Computed values

With Stillinger-Weber (force field), we obtain for ordered ZnS0.2Te0.8 [I-4] (remark: without LO-TO splitting) a highest phonon wavenumber at q = 0 (without LO–TO splitting) of 413 cm^-1.

With EAM (force field), we obtain for WAu5 [P-62m] (remark: without LO-TO splitting) a highest phonon wavenumber at q = 0 (without LO–TO splitting) of 123 cm^-1.

Calculations on IrNiCuAl [Pmmm] with PET-OMat-S (machine-learned potential) (remark: without LO-TO splitting) yield a highest phonon wavenumber at q = 0 (without LO–TO splitting) of 321 cm^-1.

Calculations on Ca2MgO3 [P-3m1] with rigid-ion Morse (force field) (remark: without LO-TO splitting) yield a highest phonon wavenumber at q = 0 (without LO–TO splitting) of 626 cm^-1.

Calculations on InAl2 [P-3m1] (-3% biaxial strain in (0001), no Poisson relaxation) with WC (remark: without LO-TO splitting) yield a highest phonon wavenumber at q = 0 (without LO–TO splitting) of 274 cm^-1.

Calculations on Pt3Au [Pm-3m] with GGA-PBEsol (remark: without LO-TO splitting) yield a highest phonon wavenumber at q = 0 (without LO–TO splitting) of 186 cm^-1.

Calculations on CoPt6Cu5 [Immm] with EAM (force field) (remark: without LO-TO splitting) yield a highest phonon wavenumber at q = 0 (without LO–TO splitting) of 241 cm^-1.

With GFN1-xTB (tight binding), we obtain for Rh7Si [Fm-3m] (remark: without LO-TO splitting) a highest phonon wavenumber at q = 0 (without LO–TO splitting) of 236 cm^-1.

Calculations on IrCo3Pt [R3m] with SevenNet-l3i5 (machine-learned potential) (remark: without LO-TO splitting) yield a highest phonon wavenumber at q = 0 (without LO–TO splitting) of 305 cm^-1.

Calculations on NpO2F2 [R-3m] (+1% uniaxial strain along [11-20]) with rVV10 (remark: without LO-TO splitting) yield a highest phonon wavenumber at q = 0 (without LO–TO splitting) of 914 cm^-1.

Calculations on ordered In2Si1.5Ge0.5O7 [R-3m] with MACE-MPA-0 (machine-learned potential) (remark: without LO-TO splitting) yield a highest phonon wavenumber at q = 0 (without LO–TO splitting) of 815 cm^-1.

With GGA-PBEsol, we obtain for ScInN2 [R-3m] (remark: without LO-TO splitting) a highest phonon wavenumber at q = 0 (without LO–TO splitting) of 580 cm^-1.

Calculations on NaC9H7O7 [P-1] (under uniaxial strain of -0.5% in the [001] direction) with r2SCAN meta-GGA (remark: without LO-TO splitting) yield a highest phonon wavenumber at q = 0 (without LO–TO splitting) of 3606 cm^-1.

Calculations on neptunium [P4/nmm] (+3.6% biaxial strain in (001), no Poisson relaxation) with GGA-PBEsol (remark: without LO-TO splitting) yield a highest phonon wavenumber at q = 0 (without LO–TO splitting) of 125 cm^-1.

With r2SCAN meta-GGA, we obtain for ordered Si0.5Ge0.25Sn0.25 [Pmm2] ((001) biaxial strain, ε = +3%) (remark: without LO-TO splitting) a highest phonon wavenumber at q = 0 (without LO–TO splitting) of 421 cm^-1.

Calculations on mercury(I) fluoride [I4/mmm] with r2SCAN+D3(BJ) (remark: without LO-TO splitting) yield a highest phonon wavenumber at q = 0 (without LO–TO splitting) of 337 cm^-1.

Calculations on Cs2SnIClBr2 [Pm] with PET-OMat-S (machine-learned potential) (remark: without LO-TO splitting) yield a highest phonon wavenumber at q = 0 (without LO–TO splitting) of 171 cm^-1.

With PET-OMat-S (machine-learned potential), we obtain for Ti3MoAl2 [P4/mmm] (remark: without LO-TO splitting) a highest phonon wavenumber at q = 0 (without LO–TO splitting) of 313 cm^-1.

Calculations on C5H9I4Hg2NO2 [P1] with rVV10 (remark: without LO-TO splitting) yield a highest phonon wavenumber at q = 0 (without LO–TO splitting) of 3235 cm^-1.

Calculations on Tl2MgBr2Cl2 [I4/mmm] with GGA-PBEsol (remark: without LO-TO splitting) yield a highest phonon wavenumber at q = 0 (without LO–TO splitting) of 314 cm^-1.

Calculations on C12H12S4 [P21/c] (at 2 GPa) with MACE-MPA-0+D3(BJ) (machine-learned potential) (remark: without LO-TO splitting) yield a highest phonon wavenumber at q = 0 (without LO–TO splitting) of 3020 cm^-1.

Calculations on Nb2CoRu3 [Cmmm] with PET-OMat-S (machine-learned potential) (remark: without LO-TO splitting) yield a highest phonon wavenumber at q = 0 (without LO–TO splitting) of 233 cm^-1.

With SOGGA, we obtain for LaIn2BiSe4 [P2/m] (remark: without LO-TO splitting) a highest phonon wavenumber at q = 0 (without LO–TO splitting) of 157 cm^-1.

Calculations on BaPd2O3 [Cmmm] with PET-OMat-S (machine-learned potential) (remark: without LO-TO splitting) yield a highest phonon wavenumber at q = 0 (without LO–TO splitting) of 574 cm^-1.

Calculations on ZnInPTe [R3m] with MACE-MPA-0+D3(BJ) (machine-learned potential) (remark: without LO-TO splitting) yield a highest phonon wavenumber at q = 0 (without LO–TO splitting) of 312 cm^-1.

With rVV10, we obtain for germyl chloride [Cmc21] (P = 4 GPa) (remark: without LO-TO splitting) a highest phonon wavenumber at q = 0 (without LO–TO splitting) of 2202 cm^-1.

Calculations on SrIrNiBiSb [P4/nmm] with PET-OMat-S (machine-learned potential) (remark: without LO-TO splitting) yield a highest phonon wavenumber at q = 0 (without LO–TO splitting) of 217 cm^-1.

Calculations on TiCoP [F-43m] with GGA-PBEsol (remark: without LO-TO splitting) yield a highest phonon wavenumber at q = 0 (without LO–TO splitting) of 341 cm^-1.

Calculations on AgZnGa2 [Cmcm] with GGA-PBEsol (remark: without LO-TO splitting) yield a highest phonon wavenumber at q = 0 (without LO–TO splitting) of 214 cm^-1.

With vdW-DF-C09, we obtain for SrCuSn [P63/mmc] (remark: doubtful: it relaxed to a cell whose proportions differ from the given one's by over 8%; without LO-TO splitting) a highest phonon wavenumber at q = 0 (without LO–TO splitting) of 186 cm^-1.

Calculations on C6H8N2 [P21/c] with PET-MAD-S 1.6+D3(BJ) (machine-learned potential) (remark: without LO-TO splitting) yield a highest phonon wavenumber at q = 0 (without LO–TO splitting) of 3139 cm^-1.

With MACE-MPA-0 (machine-learned potential), we obtain for Zr2CoPtCu2Sn2 [P-4m2] (remark: without LO-TO splitting) a highest phonon wavenumber at q = 0 (without LO–TO splitting) of 209 cm^-1.